First-principles data

[DFT-HSE06] BN in F-43m, interstitial N, charge 0, spin 1/2, about D2 symmetry, nucleus: B with 4 N at 1.56 to 1.58 Å, 2.87 Å from the atom with the most spin, mean of 4 alike (remark: in a test radical the isotropic part was over 25% off the all-electron value): a_iso(¹¹B) = -0.37 MHz, dipolar hyperfine coupling T of ¹¹B (A∥ = a_iso + 2T) = 0.71 MHz